ordered Hf0.5Zr0.5O2 (space group Pc), (N_O + N_O) complex, polar orthorhombic phase, Hf and Zr in alternate (001) planes, charge -1, spin 1/2, on the O site with 2 Hf and 1 Zr at a mean 2.11 Å and the O site with 2 Hf and 2 Zr at a mean 2.19 Å, about C1 symmetry, nucleus: N with 2 Hf at 2.10 to 2.17 Å and 1 Zr at 2.21 Å, part of the defect and with the most spin | HSE06 (remark: this charge is never the stable one) | isotropic hyperfine parameter A_iso of ¹⁴N: 19.2 MHz | axial part b of the ¹⁴N hyperfine interaction (A∥ = a_iso + 2b): 36.1 MHz | ¹⁴N quadrupole coupling constant e²qQ/h: 5.90 MHz | electric field gradient asymmetry parameter: 0.14 | atomic spin population (Voronoi partitioning): 0.818 electrons | s-orbital spin population in the atom's PAW sphere: 0.017 electrons
the reaction ZrF4* + SiH3* → ZrF3* + SiH3F* on Si-terminated ZrSi2(021) (axes c < a < b) | r2SCAN+rVV10//rev-vdW-DF2 (remark: this method puts whole depositions too far uphill) | reaction energy at infinite separation of the adsorbed species: 0.97 eV
a-GaZnO (Ga:Zn = 2:1), O atom (bonded to 1 Ga and 2 Zn at 1.83 to 1.95 Å), melt-quench model no. 8, without defects | r2SCAN with semicore states (remark: such values missed their lab check; a learned potential made the glass) | ¹⁷O quadrupole coupling C_Q (eQV_zz/h): 5.19 MHz
a regular Ga-O bond near the interface of amorphous SiO2 on β-Ga2O3(-201), 0.0 Å into the β-Ga2O3 from interface 1, total charge 0, reaction: Ga-O + NH3 → Ga-NH2 + H-O | HISS (remark: one path at one site in one model; an end point may not be fully relaxed; the path dips below its start; not checked against measurements) | IS energy referenced to the separated reactants, neutral site and gas-phase NH3: 0.18 eV